Computed values

## NiPdGe₂ (space group P2₁/m)
DFT-PBE results
shortest distance from Ni to its first shell of neighbours: 2.358 Å
longest distance from Ni to its first shell of neighbours: 2.937 Å

## Ni₂PdPtSi₄ (space group Pm)
DFT-PBE results
shortest distance from Ni to its first shell of neighbours: 2.320 Å
longest distance from Ni to its first shell of neighbours: 2.821 Å

## Ni₂Pt₂GeSi₃ (space group Pm)
DFT-PBE results
shortest distance from Ni to its first shell of neighbours: 2.310 Å
longest distance from Ni to its first shell of neighbours: 2.983 Å

## PdNi3Ge4 (space group Pm)
DFT-PBEsol results
shortest distance from Ni to its first shell of neighbours: 2.298 Å
longest distance from Ni to its first shell of neighbours: 2.862 Å

## Ni₃Te₂ (space group P2₁/m)
DFT-PBEsol results
shortest distance from Ni to its first shell of neighbours: 2.476 Å
longest distance from Ni to its first shell of neighbours: 2.688 Å

## Sn₂Ga₂Ni₃ (space group Cm)
DFT-PBE results
shortest distance from Ni to its first shell of neighbours: 2.456 Å
longest distance from Ni to its first shell of neighbours: 2.793 Å

## NiCu4 (space group C2/m)
DFT (LDA) results
shortest distance from Ni to its first shell of neighbours: 2.458 Å
longest distance from Ni to its first shell of neighbours: 2.484 Å

## NiPdPt₂Co₂ (space group C2/m)
DFT-PBE results
shortest distance from Ni to its first shell of neighbours: 2.647 Å
longest distance from Ni to its first shell of neighbours: 2.714 Å

## NiPt₃Fe₂ (space group P2/m)
DFT-PBE results
shortest distance from Ni to its first shell of neighbours: 2.681 Å
longest distance from Ni to its first shell of neighbours: 2.726 Å

## Co3Ni2Si10 (space group C2/m)
DFT (LDA) results
shortest distance from Ni to its first shell of neighbours: 2.291 Å
longest distance from Ni to its first shell of neighbours: 2.322 Å

## NiTiHf₂Si₄ (space group Pm)
DFT-r2SCAN results
shortest distance from Ni to its first shell of neighbours: 2.241 Å
longest distance from Ni to its first shell of neighbours: 2.283 Å

## NiPt₃Si₄ (space group P2₁/m)
DFT-PBEsol results
shortest distance from Ni to its first shell of neighbours: 2.286 Å
longest distance from Ni to its first shell of neighbours: 2.453 Å